Computed values

Within ωB97M-V//ωB97X-D3(BJ), the gas-phase dissociative electron attachment e⁻ + ZrCl4(CO) → ZrCl3(CO) + Cl⁻ (remark: not checked against measurements) is found to have a thermochemical threshold Eth(0 K) of 0.94 eV.